Computed values

We ran r2SCAN meta-GGA on EuZn$_2$P$_2$ (P$\bar{3}$m1) and found that its reflectivity at 450 nm is 39 %, its reflectivity at 550 nm is 37 %, its reflectivity at 633 nm is 33 % and its reflectivity at 650 nm is 33 %. We ran r2SCAN meta-GGA on Pt4Ag (Immm) and found that its reflectivity at 450 nm is 66 %, its reflectivity at 550 nm is 73 %, its reflectivity at 633 nm is 74 % and its reflectivity at 650 nm is 75 %. When Eu$_3$HgO (Pm$\bar{3}$m) is calculated with r2SCAN+rVV10, the reflectivity at 450 nm is 39 %, the reflectivity at 550 nm is 46 %, the reflectivity at 633 nm is 40 % and the reflectivity at 650 nm is 40 %. We ran r2SCAN meta-GGA on MgPdZn$_3$ (P2$_1$/m) and found that its reflectivity at 450 nm is 62 %, its reflectivity at 550 nm is 66 %, its reflectivity at 633 nm is 75 % and its reflectivity at 650 nm is 76 %. We ran r2SCAN meta-GGA on Sr$_4$AgAuN (Cmcm) and found that its reflectivity at 450 nm is 31 %, its reflectivity at 550 nm is 35 %, its reflectivity at 633 nm is 33 % and its reflectivity at 650 nm is 35 %. When SrYAgSn (F$\bar{4}$3m) is calculated with r2SCAN meta-GGA, the reflectivity at 450 nm is 53 %, the reflectivity at 550 nm is 48 %, the reflectivity at 633 nm is 48 % and the reflectivity at 650 nm is 47 %. When Y$_6$RhP$_2$Se$_3$ (C2/m) is calculated with r2SCAN meta-GGA, the reflectivity at 450 nm is 30 %, the reflectivity at 550 nm is 33 %, the reflectivity at 633 nm is 28 % and the reflectivity at 650 nm is 26 %. We ran r2SCAN meta-GGA on ScCoRhSn (F$\bar{4}$3m) and found that its reflectivity at 450 nm is 42 %, its reflectivity at 550 nm is 49 %, its reflectivity at 633 nm is 43 % and its reflectivity at 650 nm is 44 %.